Simulation summary

tetragonal Cu4Si5S8 (space group I-4m2), element: Si | an NMR calculation (GIPAW in r²SCAN-L) | largest span of ²⁹Si's shielding 107 ppm